| Crystal | System | Method | Remark | Energy of the effective phonon mode at charge +2, 1D configuration coordinate for the +2/+1 transition [meV] | Energy released on relaxing charge state +1 from the equilibrium geometry of charge state +2 to its own [eV] | Mean number of phonons emitted (Huang–Rhys factor) on relaxing in charge state +1 from the charge +2 geometry | Energy of the effective phonon mode at charge +1, 1D configuration coordinate for the +2/+1 transition [meV] | Photoluminescence linewidth at 0 K for recombination of a conduction-band electron with the defect in charge state +2 [eV] |
|---|---|---|---|---|---|---|---|---|
| monoclinic hafnium dioxide | H-La pair (H_{i}–La_{Hf}), total magnetization (μB): 2 for q = +2, 1 for q = +1 | DD-r2SCAN | the same atoms are lower as another defect; such values missed their lab check | 26 | 1.39 | 42 | 28 | 0.55 |